With r²SCAN+rVV10, we obtain for AlEt3 adsorbed on hydroxylated bixbyite In2O3(111), with 3.4 bridging OH per nm² (coverage 0.56 per nm², reacted: split into AlC4H10 (on O) and C2H5 (on O), 1 Al-C bond opened) (remark: not checked against measurements; electrons probably enter the slab's conduction band, so it's sensitive to the cell and method; counts from the monomer, though the vapour can be largely dimers; other products may be lower) a reactive adsorption energy relative to the gas-phase molecule (negative = exothermic) of -3.07 eV.